DFT results

DD-RSH-CAM predicts that Fe on Ti's site in rhombohedral BaTiO3 (R3m) has a distance from the Fe atom to its nearest neighbour, O (charge +4) of 1.92 Å, a displacement of the Fe atom from the lattice site (charge +4) of 0.36 Å, a distance from the Fe atom to its nearest neighbour, O (charge +1) of 1.95 Å, a displacement of the Fe atom from the lattice site (charge +1) of 0.33 Å, a distance from the Fe atom to its nearest neighbour, O (charge -1) of 2.02 Å and a displacement of the Fe atom from the lattice site (charge -1) of 0.10 Å.
HSE predicts that tantalum-site iron (FeTa) in B-Ta2O5 has a distance from the Fe atom to its nearest neighbour, O (charge -3) of 1.96 Å and a displacement of the Fe atom from the lattice site (charge -3) of 0.05 Å.
DD-RSH-CAM gives iron in an interstitial position (Fe_{i}) in YAG (Al5Y3O12) (remark: this charge state isn't settled) a distance from the Fe atom to its nearest neighbour, O (charge +6) of 1.85 Å.